Relaxed structures from a DFT study of CH3NCH2 adsorbed on Al-terminated NiAl(100)

They can include metastable forms and reference structures, such as a clean host or a free molecule. Learned potentials proposed many of the starting structures, and made any amorphous part.

A slab (Al48C2H5NNi36), relaxed in rev-vdW-DF2 with the first 48 atoms held:
92
Lattice="10.3862 0 0 -3.9947 9.5872 0 0 0 25" pbc="T T F"
Al 1.997 0.4 6
Al 5.992 1.198 6
Al -0.399 1.997 6
Al 3.595 2.796 6
Al 7.59 3.595 6
Al 1.198 4.394 6
Al 5.193 5.193 6
Al -1.198 5.992 6
Al 2.796 6.791 6
Al 6.791 7.59 6
Al 0.399 8.389 6
Al 4.394 9.188 6
Ni 0 0 7.44
Ni 3.995 0.799 7.44
Ni 7.989 1.598 7.44
Ni 1.598 2.397 7.44
Ni 5.593 3.196 7.44
Ni -0.799 3.995 7.44
Ni 3.196 4.794 7.44
Ni 7.19 5.593 7.44
Ni 0.799 6.392 7.44
Ni 4.794 7.19 7.44
Ni -1.598 7.989 7.44
Ni 2.397 8.788 7.44
Al 1.997 0.4 8.881
Al 5.992 1.198 8.881
Al -0.399 1.997 8.881
Al 3.595 2.796 8.881
Al 7.59 3.595 8.881
Al 1.198 4.394 8.881
Al 5.193 5.193 8.881
Al -1.198 5.992 8.881
Al 2.796 6.791 8.881
Al 6.791 7.59 8.881
Al 0.399 8.389 8.881
Al 4.394 9.188 8.881
Ni 0 0 10.321
Ni 3.995 0.799 10.321
Ni 7.989 1.598 10.321
Ni 1.598 2.397 10.321
Ni 5.593 3.196 10.321
Ni -0.799 3.995 10.321
Ni 3.196 4.794 10.321
Ni 7.19 5.593 10.321
Ni 0.799 6.392 10.321
Ni 4.794 7.19 10.321
Ni -1.598 7.989 10.321
Ni 2.397 8.788 10.321
Al 5.978 1.199 11.749
Al -0.373 1.997 11.738
Al 1.997 0.389 11.775
Al 3.609 2.813 11.753
Al 7.588 3.613 11.77
Al 1.161 4.402 11.757
Al 5.204 5.225 11.806
Al -1.234 5.974 11.797
Al 2.798 6.822 11.775
Al 6.795 7.541 11.812
Al 0.41 8.4 11.775
Al 4.414 9.145 11.77
Ni 8.014 1.566 13.06
Ni 1.649 2.428 13.164
Ni 5.603 3.19 13.225
Ni 3.136 4.849 13.164
Ni 0.766 6.391 13.212
Ni -1.553 7.999 13.236
Ni 3.988 0.842 13.281
Ni -0.858 3.977 13.347
Ni 2.435 8.851 13.276
Ni 6.387 9.515 13.286
Ni 4.774 7.235 13.415
Ni 7.184 5.423 13.474
Al -0.302 1.973 14.489
Al 2.001 0.414 14.62
Al 5.952 1.219 14.613
Al 3.565 2.864 14.608
Al 1.197 4.395 14.601
Al 5.097 5.15 14.64
Al 2.732 6.81 14.617
Al 6.845 7.541 14.633
Al 0.428 8.398 14.626
Al 7.593 3.318 14.716
Al -1.182 6.008 14.652
Al 4.393 9.306 14.726
N 7.007 1.919 16.121
C 7.938 0.774 16.45
H 8.826 1.156 16.993
H 5.691 3.274 17.099
H 7.406 0.109 17.157
C 6.389 2.459 17.351
H 5.829 1.675 17.887
H 7.167 2.854 18.026

A slab (Al48C2H5NNi36), relaxed in rev-vdW-DF2 with the first 48 atoms held:
92
Lattice="10.3862 0 0 -3.9947 9.5872 0 0 0 25" pbc="T T F"
Al 1.997 0.4 6
Al 5.992 1.198 6
Al -0.399 1.997 6
Al 3.595 2.796 6
Al 7.59 3.595 6
Al 1.198 4.394 6
Al 5.193 5.193 6
Al -1.198 5.992 6
Al 2.796 6.791 6
Al 6.791 7.59 6
Al 0.399 8.389 6
Al 4.394 9.188 6
Ni 0 0 7.44
Ni 3.995 0.799 7.44
Ni 7.989 1.598 7.44
Ni 1.598 2.397 7.44
Ni 5.593 3.196 7.44
Ni -0.799 3.995 7.44
Ni 3.196 4.794 7.44
Ni 7.19 5.593 7.44
Ni 0.799 6.392 7.44
Ni 4.794 7.19 7.44
Ni -1.598 7.989 7.44
Ni 2.397 8.788 7.44
Al 1.997 0.4 8.881
Al 5.992 1.198 8.881
Al -0.399 1.997 8.881
Al 3.595 2.796 8.881
Al 7.59 3.595 8.881
Al 1.198 4.394 8.881
Al 5.193 5.193 8.881
Al -1.198 5.992 8.881
Al 2.796 6.791 8.881
Al 6.791 7.59 8.881
Al 0.399 8.389 8.881
Al 4.394 9.188 8.881
Ni 0 0 10.321
Ni 3.995 0.799 10.321
Ni 7.989 1.598 10.321
Ni 1.598 2.397 10.321
Ni 5.593 3.196 10.321
Ni -0.799 3.995 10.321
Ni 3.196 4.794 10.321
Ni 7.19 5.593 10.321
Ni 0.799 6.392 10.321
Ni 4.794 7.19 10.321
Ni -1.598 7.989 10.321
Ni 2.397 8.788 10.321
Al 7.584 3.608 11.749
Al 4.404 9.164 11.737
Al 2.044 0.414 11.812
Al 5.975 1.193 11.77
Al -0.352 1.996 11.77
Al 3.571 2.774 11.806
Al 1.171 4.38 11.775
Al 5.183 5.173 11.753
Al -1.205 5.978 11.776
Al 2.775 6.822 11.757
Al 6.801 7.594 11.775
Al 0.402 8.428 11.797
Ni 8.028 1.588 13.059
Ni 5.602 3.189 13.225
Ni 3.122 4.827 13.164
Ni 0.787 6.422 13.213
Ni 4.785 7.13 13.165
Ni -1.59 7.944 13.236
Ni 0.065 0.031 13.284
Ni -0.842 3.935 13.276
Ni 7.149 5.582 13.281
Ni 2.39 8.849 13.347
Ni 1.55 2.398 13.414
Ni 4.149 0.87 13.474
Al 4.455 9.108 14.489
Al 2.063 0.369 14.633
Al 3.598 2.901 14.641
Al 7.556 3.624 14.613
Al 1.157 4.446 14.617
Al 5.119 5.194 14.609
Al -1.196 5.962 14.626
Al 2.796 6.791 14.602
Al 6.779 7.582 14.62
Al 6.249 1.301 14.715
Al -0.508 1.952 14.725
Al 0.391 8.368 14.652
N 7.316 2.378 16.12
C 8.731 1.958 16.449
H 8.719 0.991 16.991
H 5.561 3.075 17.1
H 9.141 2.704 17.158
C 6.58 2.738 17.351
H 7.091 3.552 17.891
H 6.511 1.865 18.022

A slab (Al48C2H5NNi36), relaxed in rev-vdW-DF2 with the first 48 atoms held:
92
Lattice="10.3862 0 0 -3.9947 9.5872 0 0 0 25" pbc="T T F"
Al 1.997 0.4 6
Al 5.992 1.198 6
Al -0.399 1.997 6
Al 3.595 2.796 6
Al 7.59 3.595 6
Al 1.198 4.394 6
Al 5.193 5.193 6
Al -1.198 5.992 6
Al 2.796 6.791 6
Al 6.791 7.59 6
Al 0.399 8.389 6
Al 4.394 9.188 6
Ni 0 0 7.44
Ni 3.995 0.799 7.44
Ni 7.989 1.598 7.44
Ni 1.598 2.397 7.44
Ni 5.593 3.196 7.44
Ni -0.799 3.995 7.44
Ni 3.196 4.794 7.44
Ni 7.19 5.593 7.44
Ni 0.799 6.392 7.44
Ni 4.794 7.19 7.44
Ni -1.598 7.989 7.44
Ni 2.397 8.788 7.44
Al 1.997 0.4 8.881
Al 5.992 1.198 8.881
Al -0.399 1.997 8.881
Al 3.595 2.796 8.881
Al 7.59 3.595 8.881
Al 1.198 4.394 8.881
Al 5.193 5.193 8.881
Al -1.198 5.992 8.881
Al 2.796 6.791 8.881
Al 6.791 7.59 8.881
Al 0.399 8.389 8.881
Al 4.394 9.188 8.881
Ni 0 0 10.321
Ni 3.995 0.799 10.321
Ni 7.989 1.598 10.321
Ni 1.598 2.397 10.321
Ni 5.593 3.196 10.321
Ni -0.799 3.995 10.321
Ni 3.196 4.794 10.321
Ni 7.19 5.593 10.321
Ni 0.799 6.392 10.321
Ni 4.794 7.19 10.321
Ni -1.598 7.989 10.321
Ni 2.397 8.788 10.321
Al 6.752 7.606 11.739
Al 1.983 0.422 11.779
Al 6.006 1.199 11.76
Al -0.371 2.021 11.825
Al 3.579 2.784 11.775
Al 7.62 3.599 11.764
Al 1.197 4.362 11.813
Al 5.193 5.202 11.751
Al -1.19 5.963 11.753
Al 2.76 6.777 11.776
Al 0.413 8.382 11.752
Al 4.41 9.209 11.789
Ni 5.621 3.23 13.15
Ni -1.616 7.956 13.058
Ni 4.005 0.771 13.208
Ni 8.002 1.632 13.25
Ni 3.23 4.751 13.233
Ni 7.204 5.602 13.234
Ni 4.708 7.179 13.194
Ni 0.732 6.384 13.305
Ni 2.393 8.799 13.274
Ni 0.048 0.073 13.402
Ni -0.829 4.091 13.374
Ni 1.677 2.284 13.468
Al 6.699 7.572 14.486
Al 5.997 1.247 14.591
Al 3.708 2.772 14.633
Al 7.543 3.616 14.634
Al 1.248 4.388 14.625
Al 5.206 5.199 14.614
Al 2.774 6.754 14.63
Al 0.428 8.407 14.604
Al 4.374 9.188 14.617
Al 2.119 0.163 14.712
Al -0.421 2.068 14.672
Al -1.271 6.116 14.723
N -0.81 8.665 16.118
C -1.258 7.26 16.446
H -2.227 7.29 16.985
H 3.907 0.82 17.1
H -0.525 6.834 17.159
C -0.432 9.391 17.349
H 0.382 8.868 17.881
H -1.298 9.466 18.029

A slab (Al48C2H5NNi36), relaxed in rev-vdW-DF2 with the first 48 atoms held:
92
Lattice="10.3862 0 0 -3.9947 9.5872 0 0 0 25" pbc="T T F"
Al 1.997 0.4 6
Al 5.992 1.198 6
Al -0.399 1.997 6
Al 3.595 2.796 6
Al 7.59 3.595 6
Al 1.198 4.394 6
Al 5.193 5.193 6
Al -1.198 5.992 6
Al 2.796 6.791 6
Al 6.791 7.59 6
Al 0.399 8.389 6
Al 4.394 9.188 6
Ni 0 0 7.44
Ni 3.995 0.799 7.44
Ni 7.989 1.598 7.44
Ni 1.598 2.397 7.44
Ni 5.593 3.196 7.44
Ni -0.799 3.995 7.44
Ni 3.196 4.794 7.44
Ni 7.19 5.593 7.44
Ni 0.799 6.392 7.44
Ni 4.794 7.19 7.44
Ni -1.598 7.989 7.44
Ni 2.397 8.788 7.44
Al 1.997 0.4 8.881
Al 5.992 1.198 8.881
Al -0.399 1.997 8.881
Al 3.595 2.796 8.881
Al 7.59 3.595 8.881
Al 1.198 4.394 8.881
Al 5.193 5.193 8.881
Al -1.198 5.992 8.881
Al 2.796 6.791 8.881
Al 6.791 7.59 8.881
Al 0.399 8.389 8.881
Al 4.394 9.188 8.881
Ni 0 0 10.321
Ni 3.995 0.799 10.321
Ni 7.989 1.598 10.321
Ni 1.598 2.397 10.321
Ni 5.593 3.196 10.321
Ni -0.799 3.995 10.321
Ni 3.196 4.794 10.321
Ni 7.19 5.593 10.321
Ni 0.799 6.392 10.321
Ni 4.794 7.19 10.321
Ni -1.598 7.989 10.321
Ni 2.397 8.788 10.321
Al 7.628 3.579 11.739
Al 1.983 0.398 11.76
Al 6.006 1.176 11.778
Al -0.416 1.976 11.789
Al 3.581 2.804 11.751
Al 1.234 4.409 11.776
Al 5.185 5.222 11.754
Al -1.199 5.982 11.752
Al 2.798 6.824 11.814
Al 6.761 7.586 11.764
Al 0.415 8.401 11.774
Al 4.365 9.164 11.825
Ni 5.61 3.23 13.058
Ni -1.627 7.955 13.149
Ni 3.983 0.826 13.206
Ni -0.714 4.006 13.194
Ni 7.177 5.582 13.236
Ni 0.764 6.434 13.233
Ni 6.377 9.552 13.249
Ni 1.601 2.386 13.273
Ni 3.263 4.802 13.304
Ni 7.941 1.525 13.4
Ni 4.823 7.093 13.375
Ni 2.316 8.902 13.469
Al 7.683 3.612 14.487
Al 1.991 0.351 14.59
Al -0.379 1.997 14.616
Al 3.565 2.779 14.602
Al 1.22 4.431 14.629
Al -1.211 5.986 14.615
Al 2.746 6.798 14.625
Al 6.837 7.57 14.635
Al 0.285 8.413 14.632
Al 5.87 1.436 14.711
Al 5.265 5.069 14.725
Al 4.414 9.118 14.671
N 4.8 2.518 16.116
C 5.247 3.924 16.448
H 6.214 3.893 16.989
H 4.071 0.775 17.091
H 4.511 4.348 17.158
C 4.418 1.79 17.344
H 3.606 2.314 17.876
H 5.283 1.709 18.026
